First-principles data

BaMoFeP2 (space group I-4m2), (100) surface, 3.9 Å film by r2SCAN => calculated band gap 0.00 eV
NaO3 (space group Imm2), (010) facet, 13.5 Å film by r2SCAN => mean distance to the nearest neighbour 1.584 Å, distance between the film's outermost nuclei 13.03 Å, shortest distance between two atoms 1.311 Å
LaSb (space group P4/mmm), (110) surface, 8.8 Å film by LDA (remark: doubtful) => density of states within about 0.2 eV of the Fermi level 0.546 states/eV per atom
EuBi2O4Cl (space group P4/mmm), neutral V_{Eu}, 32-atom cell, from the pure elements by r2SCAN (remark: doubtful: it includes the strain energy of another functional's geometry) => formation energy 13.23 eV
stannite Cu2ZnSiTe4 (space group I-42m), Cd_{Si}, 1 in 4 by r2SCAN => calculated widest gap near the Fermi level 0.240 eV, calculated gap between filled and empty levels 0.000 eV [measured: undoped Cu2ZnSiTe4 (tetragonal, I-42m): band gap = 1.47 eV]
TaNbVW (space group F-43m) by PET-OMat-S (machine-learned potential) => bulk modulus 196 GPa
stannite-type Cu2ZnGeS4, Ir_{Zn}, 1 in 4 by r2SCAN => lattice constant a 5.337 Å, lattice constant c 10.41 Å, mean distance from the doped site to its 4 nearest neighbours 2.268 Å, change in volume per atom 0.021 %
CaNi2Ga (space group P63/mmc) by r2SCAN => lattice constant a 4.099 Å, lattice constant c 9.767 Å